Simulation summary

crystal  symmetry  system  method  remark  result
SrPbTi2O6  Imm2  +3% uniaxial strain along [001], other dimensions held  r²SCAN  -  directionally averaged hole effective mass (harmonic mean) 1.211 m₀; E_strained − E_unstrained 5.845 meV atom⁻¹; uniaxial stress (+ tensile, − compressive) 4.725 GPa
scandium indium nitride Sc5In2N7  C2/m  -1.5% (001) biaxial strain  r²SCAN  doubtful  directionally averaged hole effective mass (harmonic mean) 0.625 m₀
ordered In0.5Ga0.5Se0.25Te0.75  Fmm2  +3% (100) biaxial strain  RPBE  -  directionally averaged hole effective mass (harmonic mean) 0.545 m₀; E_strained − E_unstrained 6.353 meV atom⁻¹; half-trace of the in-plane stress tensor (compression negative) 0.640 GPa
In2GeSiO7  Pm  -  PBE  doubtful  directionally averaged hole effective mass (harmonic mean) 5.023 m₀